hybrid DFT (HSE06) run on Cs₂KRbHg₂Te₂ [P4₂22] finished: enthalpy of mixing ΔH_mix from the P4222 end members CsRbHgTe and CsKHgTe = 6.316 meV/atom